Calculated properties

r²SCAN+rVV10 predicts that MoCl5 adsorbed on a full inhibitor layer of trimethylamine (bound by NMe3 → C3H8N* + ½ H2; 3.4 per nm²), less one molecule per cell, on bare tungsten(110) (1.48 nm² supercell) has a shortest distance from the molecule's Cl to the surface's W of 2.39 Å, a shortest distance from the molecule's Mo to the surface's W of 2.59 Å, a Mo height of the precursor above the pristine layer's top heavy atom of -0.8 Å and a sum of the Bader net atomic charges over the adsorbed molecule of -1.85 e.